Computed values

HSE06 on r2SCAN geometries gives an O atom (bonded to 1 In, 1 Ga and 1 Zn; 3.77 Å from the defect) at interstitial H (charge -1; as H on metal; nearest metals Zn at 1.6 Å, Ga at 2.0 Å, Zn at 2.2 Å, Zn at 2.8 Å and Ga at 2.9 Å) in a-InGaZnO4 model prepared by cooling at 3 K/ps (remark: such values missed their lab check; a learned potential made the glass; usually not the lowest form at this charge) an oxygen-17 quadrupolar coupling C_Q of 4.58 MHz.